{"formula": "amorphous In-Zn oxide (In:Zn = 2:1)", "case": "H atom (neighbours In at 1.81 Å (which has 5 O), In at 2.02 Å (5 O); nearest O at 2.40 and 2.48 Å) at an O vacancy holding two H (charge 0; as two H on metals; the missing O was bonded to 4 In; nearest metals In at 2.1 Å, In at 2.2 Å, In at 2.7 Å, In at 3.0 Å and In at 3.5 Å)", "xc": "HSE06 on r2SCAN geometries", "remark": "such values missed their lab check, which had only other elements; a learned potential made the glass; the structure isn't a minimum in HSE06", "quadrupole coupling C_Q of ²H [MHz]": 0.047, "field-gradient asymmetry η": 0.44}
{"formula": "monoclinic HfO2", "sg": "P21/c", "case": "Br on O's site, on the 4e site with 3 Hf + 1 O neighbours at a mean 2.19 Å, with the pure elements as reservoirs", "xc": "rev-vdW-DF2 with HSE06 band edges", "remark": "not converged with the cell's size; not checked against measurements", "formation energy with Fermi level in mid gap [eV]": 5.78, "most stable charge with Fermi level in mid gap [e]": 1}
{"formula": "isolated Ru atom on suspended single-layer h-BN containing a V_B, strained 4% biaxially in tension", "xc": "rev-vdW-DF2 on r2SCAN+rVV10 geometries", "remark": "not checked against measurements; leaving the opening costs more", "barrier to pass through the sheet from where it lands [eV]": 1.04}
{"formula": "conversion of adsorbed Si2Cl6 to 2 SiCl3 adsorbates on the (210) surface of TiSi (Si-terminated, axis order b < c < a)", "xc": "r2SCAN+rVV10//rev-vdW-DF2", "remark": "the same calculation in rev-vdW-DF2 missed its lab check; DFT didn't follow the whole path", "activation barrier from the adsorbed reactant [eV]": 0.68, "energy of the transition state relative to the gas-phase reactant [eV]": -0.30}
{"formula": "amorphous InGaZnO4", "case": "O atom (bonded to 3 In; 2.87 Å from the defect) at interstitial H (charge -1; as H on metal; nearest metals Ga at 1.7 Å, Zn at 1.8 Å, Ga at 2.9 Å, Zn at 2.9 Å and Ga at 3.2 Å)", "xc": "r2SCAN", "remark": "not checked against measurements; a learned potential made the glass; usually not the lowest form at this charge; without the cell's charged background, about 0.2 eV higher per unit of positive charge; with the core hole its sign may differ", "initial-state O 1s binding-energy shift (relative to its element's mean in the defect-free film) [eV]": -0.05, "initial-state O 1s binding-energy shift (relative to the same atom without the defect) [eV]": 0.06}
{"formula": "Ir_3/NH-TiN(111) (full NH layer on the next N sites)", "case": "prior to any reaction with the substrate", "xc": "RPBE", "remark": "the same calculation in r2SCAN+rVV10 missed its lab check; rests on an intact structure that is metastable against reacting with the surface; an idealized termination; the flat form isn't level", "energy of the heaped or upright form less the flat-lying form [eV]": -0.71}
{"formula": "an isolated pair of neutral Mo and Bi atoms", "case": "lowest electronic state found, head-on collision, by centre-of-mass energy", "xc": "scalar-relativistic CCSD(T)", "remark": "not checked against measurements; lacks spin-orbit coupling, which matters here", "distance of closest approach (at 1 eV) [Å]": 2.107, "distance of closest approach (at 3 eV) [Å]": 2.007, "distance of closest approach (at 10 eV) [Å]": 1.820, "distance of closest approach (at 30 eV) [Å]": 1.582, "distance of closest approach (at 100 eV) [Å]": 1.275}
{"formula": "the reaction BH3* + F* → BH2* + HF* on Mo(110) precovered with 10.7 F per nm²", "case": "1.12 nm² cell", "xc": "rev-vdW-DF2", "remark": "this method missed its lab check on clean surfaces' barriers; the layer rearranges into a higher form than its reference, and a lower one may exist; an adsorbed state may be short-lived; the layer has a lower arrangement that the search missed", "reverse activation barrier from the separately adsorbed products [eV]": 0.87}